r2SCAN predicts that hexagonal ZnO (P63mc) in which Ce substitutes for 2.08% of the Zn (dopant concentration 8.8×10²⁰ cm⁻³) (dopants neutral and periodically arranged, cell fixed at undoped r2SCAN, Wyckoff site symmetry m, no SOC) (remark: not checked against measurements; another form is close in energy, and other methods may prefer it; the relaxation didn't fully converge) has a shift of the valence band maximum on doping, referenced to the host atomic cores of -0.008 eV, a valence-band-edge spectral weight after doping of 92 %, a VBM weight on Ce of 0.1 %, a VB edge exchange splitting (minority spin minus majority spin) of 0.000 eV, an E_C(doped) − E_C(undoped) with the host cores aligned of 0.035 eV and a CBM spectral weight of 95 %.

PBE0-D3(BJ)/SMD//B3LYP-D4 gives the Si(CH2Cl)(CH3)2-OSiH3 cluster (model of a silylated oxide or low-k film) undergoing Si-O bond scission by water with H3PO4 assistance in aqueous solution (direct reaction in 1 M etchant without forming an adduct, 3 extra explicit solvent waters) (remark: this method missed its lab check) a free energy of activation ΔG_act (25 °C, max. rise from reactants or any prior minimum) of 104.9 kJ mol⁻¹ and a log10 of the Eyring rate constant per bond (s⁻¹) at 25 °C and 1 M etchant of -5.6.